Computed values

Task: estimate the DFT-PBE result for Ge substituting for P (next to 1 Al and 3 In) in CuPt-ordered InAlP2 (R3m) (under -2.4% of biaxial strain in the (0001) plane ({111} on the underlying cubic axes), 25% Ge) (remark: doubtful).
Answer: net spin moment of the cell 0.306 μB and largest spin moment on one atom 0.184 μB

Task: estimate the SCAN result for TaNBr (P3m1).
Answer: density of states within about 0.4 eV of the Fermi level 0.402 states/eV per atom

Task: estimate the DFT-PBE result for the (11-20) facet of nickeline (NiAs) (11.0 Å thick film).
Answer: work function 4.89 eV

Task: estimate the PBE+D3(BJ) result for In6P3As2Sb (P3m1).
Answer: theoretical gap between filled and empty levels 0.000 eV

Task: estimate the DFT-r2SCAN result for a neutral O vacancy (V_O) (site 5 of 6) in ordered Al1.5Ga0.5O3 (Cm) (supercell size: 40 atoms).
Answer: mean outward shift of the defect site's first shell of neighbours -0.046 Å and largest shift of a host atom 0.195 Å

Q: What does r2SCAN+D3(BJ) give for a neutral Sn vacancy (V_Sn) (4-fold site) in Sn2Ge3SiN8 (Cm) (supercell size: 28 atoms)?
A: The net spin moment of the cell is 4 μB and the largest spin moment on one atom is 0.635 μB.

Q: What does DFT-r2SCAN give for the (001) surface of ferruccite (NaBF4) (Cmcm) (3.4 Å film)?
A: The mean distance to the nearest neighbour is 1.562 Å, the distance between the film's outermost nuclei is 2.276 Å and the shortest distance between two atoms is 1.395 Å.

Q: What does r2SCAN+rVV10 give for the (100) surface of HfO2 (Pca21) (10.5 Å film) (remark: doubtful: it includes the strain energy of another functional's geometry)?
A: The surface energy is 1.87 J/m2.

Task: estimate the DFT-PBE result for CuInSSe (Cc).
Answer: lattice constant a 8.092 Å, lattice constant b 8.100 Å, lattice constant c 7.033 Å, density 5.094 g/cm³, mean distance to the nearest neighbour 2.404 Å and β of the conventional cell 125.1 °

Task: estimate the optB86b-vdW result for a H-for-C substitution (H_C) in Na5C3N6 (Im-3m) (1 of 6 replaced) (remark: doubtful).
Answer: density of states within about 0.4 eV of the Fermi level 0.591 states/eV per atom

Q: What does BLYP give for the (101) surface of CoNiSi4 (P4/mmm) (9.2 Å film) (remark: doubtful: it includes the strain energy of another functional's geometry)?
A: The surface energy is 0.73 J/m2.

Q: What does r2SCAN+D4 give for a neutral Sb-on-Ga antisite (site 2 of 2) in Al2InGa3Sb6 (Cm) (36-atom cell, from the pure elements) (remark: doubtful: it includes the strain energy of another functional's geometry)?
A: The defect formation energy is 1.84 eV.

Q: What does DFT (LDA) give for SnWO5 (tin tungsten oxide) (Pmc21)?
A: The energy of formation is -2.09 eV/atom.

Q: What does PBE+D3(BJ) give for a sheet of CuSnO2 (copper tin oxide) (P4mm) (thickness of 3 layers) (remark: doubtful)?
A: The density of states within about 0.2 eV of the Fermi level is 0.383 states/eV per atom.

Q: What does PBE+D3(BJ) give for TaSn2S5Se (Cm)?
A: The mean spacing of the layers is 5.814 Å.

Q: What does DFT-PBEsol give for the (010) facet of SiC (Cm) (7.2 Å thick film)?
A: The work function is 4.78 eV.
In the lab, SiC (phase not stated) shows a work function of 3.5 eV (apparent (Richardson) work function, thermionic emission).